First-principles data

B2GP-PLYP-D3(BJ)//ωB97X-D3(BJ) predicts that gaseous RuF2(OH)⁺ (triplet, cation of: difluoro(hydroxo)ruthenium) (remark: the singlet is spin-contaminated, so the true gap is probably about twice this) has a singlet energy relative to the triplet (without ZPE) of 0.35 eV.
transition-state theory on optB88-vdW//r2SCAN+rVV10 gives HfCl4 adsorbed on a full inhibitor layer of aniline (bound by aniline → C6H6N* + ½ H2; 4.3 per nm²) on bare NiAl(110) (0.92 nm² cell) (remark: not checked against measurements; with estimated vibrations) a log10(k<sub>des</sub>/s⁻¹) for molecular desorption at 150 °C of 11.8 and a log10(k<sub>des</sub>/s⁻¹) for molecular desorption at 250 °C of 12.7.
HSE06-D3(BJ)//r2SCAN+rVV10 with a CCSD(T) cluster correction gives the etch step (*Si)GeCl3 + HCl(g) → *SiH + GeCl4(g) (HCl breaking the last Ge-Si back bond; once the site has reacted with 2 Cl2) on Si0.5Ge0.5(100)-(2×1), with one Cl on each dimer atom (at a site where one Ge atom starts bonded to Cl at 2.17, Cl at 2.17, Cl at 2.17, Si at 2.52 Å, 1.22 nm² cell) (remark: not checked against measurements; includes the strain of a crowded layer; one random arrangement of the alloy) an initial-state adsorption energy E<sub>ads</sub> (negative values indicate binding) of -0.20 eV, a net reaction energy including product desorption, relative to the separated reactants of -1.83 eV, a reaction energy to the adsorbed products, referenced to the separated reactants, excluding desorption of -2.21 eV and a desorption energy of the product molecule of 0.38 eV.
transition-state theory on HSE06-D3(BJ)//r2SCAN+rVV10 gives the reaction [C5H7O2]* + HfCpCl3 → Cl* + [C5H7O2]Hf(C5H5)Cl2 (HfCpCl3 = trichloro(cyclopentadienyl)hafnium) at a full inhibitor layer of acetylacetone (enol) (bound by Hacac + NH2* → C5H7O2* + NH3; 3.4 per nm²) on amorphous Si<sub>3</sub>N<sub>4</sub> surface with 4.3 NH<sub>2</sub> nm⁻² and 4.3 NH nm⁻² (1.16 nm² slab cell, gas phase at 10 Pa) (remark: not checked against measurements; from a constrained structure, not a true saddle; its edge-sharing tetrahedra may be unusually reactive; one patch of a glass that a learned potential made; the slab has a lower form; with estimated vibrations) an Arrhenius activation energy for reaction from the adsorbed state (250 °C) of 4.58 eV, a log10 of the surface reaction rate constant relative to the adsorbed state, k in s⁻¹, T = 250 °C of -31.0 and a lg of the reactive collision probability at the surface at 250 °C of -40.7.
PBEsol + Kubo-Greenwood gives a random distribution of interstitial oxygen in titanium (Ti) in P6<sub>3</sub>/mmc (concentration of 6.2 per 100 host sites, no thermal vibrations, isotropic average) (remark: not checked against measurements; the extrapolation to zero broadening is over 20% unsure) a residual (zero-temperature) resistivity of 62.6 uOhm cm and a ρ<sub>res</sub>/c (c = defect concentration) of 10 μΩ cm per % of sites.
HSE06 on r2SCAN geometries gives an O atom (bonded to 1 Ga and 3 Zn; 3.43 Å from the defect) at interstitial H (charge -1; as H on metal; nearest metals Zn at 1.8 Å, In at 1.8 Å, In at 2.6 Å, In at 3.2 Å and Ga at 3.3 Å) in InGaZnO<sub>4</sub> with an amorphous structure (remark: such values missed their lab check; a learned potential made the glass; usually not the lowest form at this charge; includes a lasting rearrangement of the glass) a NQCC C_Q for ¹⁷O of -3.44 MHz.
rev-vdW-DF2 gives interstitial C at the coincidence interface of B20 CoSi(001) with two sheets of graphene (one solute per 0.77 nm² of interface, 4:15 surface-cell match, rotation angle 15°, graphene under 0.8% and -3% in-plane strain) (remark: the same calculation in r2SCAN missed its lab check; an idealized interface, with no sites tried inside the graphene; the interface was relaxed in a higher electronic state) a Rice–Wang ΔW<sub>sep</sub> per solute atom (solute on the graphene fracture surface, < 0 if embrittling) of 4.70 eV.
HSE06 on r2SCAN+rVV10 geometries predicts that an unsupported 5-cation-layer Hf<sub>0.5</sub>Zr<sub>0.5</sub>O<sub>2</sub> (011) slab cleaved from the centrosymmetric orthorhombic Pbcn phase (indices in the a, b, c = 4.9, 5.7, 5.2 Å setting, Hf/Zr alternating plane by plane, adsorbate-free) (remark: not checked against measurements; it may have no barrier to the lower form; only metastable) has an E<sub>surf</sub> (mean of both faces) of 1.7 J m⁻², an excess energy over the monoclinic bulk crystal (space group P21/c) of 880.5 meV per cation and a magnitude of the vacuum-level step across the film of 0.30 eV.
PBEsol ΔSCF on r2SCAN+rVV10 geometries gives a C atom (in C5H5Ru; bonded to H, 2 C and Ru; one of 5 alike) of the adsorbed product of the step RuCp2 → Ru(C5H5)* + C5H5* on Ru(0001) with one hcp-bound O atom per four top-layer Ru atoms (2×2 periodicity) (coverage 0.99 × 10¹⁴ cm⁻²) (remark: not checked against measurements; the product may have lower forms) a C 1s core-level shift relative to C bonded to H, 2 C and Ru in gas-phase RuCp2 (adsorbate-free surface's work function added) of -0.31 eV.
PBEsol + non-self-consistent spin-orbit coupling on rescaled r2SCAN geometries gives an isolated 0.95 nm thick (111) slab of gold (Au) in Fm-3m (4 monolayers, 300 K, transport along [10-1]) (remark: not checked against measurements) a ballistic conductance per unit width G/W of 11.7 G₀/nm, a ballistic Landauer conductance per cross-sectional area G/A of 0.962 ×10¹⁵ S/m², a conductance per unit cross section relative to bulk in the ballistic limit of 1.05 and a conductivity ratio σ/σ<sub>bulk</sub> assuming equal, constant relaxation times of 1.01.
optB88-vdW//rev-vdW-DF2 gives the net reaction MoCl<sub>5</sub>(g) + 5SiH(CH<sub>3</sub>)<sub>3</sub>(g) = Mo(s) + 5SiCl(CH<sub>3</sub>)<sub>3</sub>(g) + (5/2)H<sub>2</sub>(g) (remark: this method missed its lab check, putting depositions too far uphill) a reaction energy from total electronic energies of -4.26 eV, a Gibbs reaction energy at 200 °C, all gases at 1 bar each of -4.92 eV, a Gibbs reaction energy at 300 °C, all gases at 1 bar each of -5.04 eV and a Gibbs reaction energy at 400 °C, all gases at 1 bar each of -5.17 eV.
r2SCAN predicts that a Ga atom (neighbours O at 1.85, 1.87 and 1.89 Å; H at 1.56 Å; nearest metal In at 2.83 Å; 1.56 Å from the defect) at an O vacancy holding one H (charge -1; as H on metal; the missing O was bonded to 1 Ga and 3 Zn; nearest metals Ga at 1.7 Å, Zn at 2.0 Å, Zn at 2.5 Å, Zn at 2.6 Å and Zn at 3.3 Å) in amorphous In-Ga-Zn oxide (In:Ga:Zn = 1:1:4) (remark: not checked against measurements; a learned potential made the glass; it may ionize in a larger cell; metals trap two of the electrons, and in HSE06 such forms are almost never as stable as charge +1; includes a lasting rearrangement of the glass; without the cell's charged background, about 0.2 eV higher per unit of positive charge; with the core hole its sign may differ) has a Ga 1s binding energy shift without final-state effects, relative to the Ga average in the defect-free film of 0.46 eV and an initial-state Ga 1s core-level shift (CLS) from the same atom's binding energy in the pristine structure of 0.19 eV.